an In atom dissolved interstitially in amorphous Ni55W45 (relaxed from the largest voids, site-averaged) was studied in r2SCAN (remark: not checked against measurements; a learned potential made the glass; other atoms move most in some hops; some hops end in hardly any well), where its transition-state solution energy for the easiest hop, relative to bulk indium equals 2.92 eV.
Within PBEsol on r²SCAN geometries, an extra Sn atom in amorphous Ta2N (relaxed from the largest voids, mean over sites) (remark: the same calculation in r2SCAN missed its lab check; a learned potential made the glass; an estimate, as the glass settled further at some sites; single hops understate the barrier to diffusion) is found to have a transition-state solution energy for the easiest hop, relative to bulk tin of 3.13 eV.
Within r2SCAN, an Ga atom dissolved interstitially in amorphous TaB2 (relaxed from the largest voids, site-averaged) (remark: this method missed its lab check; a learned potential made the glass; an estimate, as the glass settled further at some sites; other atoms move most in some hops; single hops understate the barrier to diffusion) is found to have a transition-state solution energy for the easiest hop, relative to bulk gallium of 3.85 eV.
an Pd atom dissolved interstitially in amorphous MoN (relaxed from the largest voids, site-averaged) was studied in PBEsol on r²SCAN geometries (remark: the same calculation in r2SCAN missed its lab check; a learned potential made the glass; some hops end in hardly any well; an estimate, as the glass settled further at some sites; the glass settled further at some sites; single hops understate the barrier to diffusion), where its transition-state solution energy for the easiest hop, relative to bulk palladium equals 2.08 eV.
Within RPBE on r²SCAN geometries, an extra Ga atom in amorphous TaN (relaxed from the largest voids, mean over sites) (remark: the same calculation in r2SCAN missed its lab check; a learned potential made the glass; the glass settled further at some sites; an estimate, as the glass settled further at some sites; single hops understate the barrier to diffusion) is found to have a transition-state solution energy for the easiest hop, relative to bulk gallium of 3.04 eV.